DFT results

We ran r2SCAN+rVV10 on BiInSe (Pnma) and found that its formation energy per atom is -0.45 eV per atom.
When cesium calcium bromide (CsCaBr₃) (Pnma) is calculated with r2SCAN+rVV10, the formation energy per atom is -2.25 eV per atom.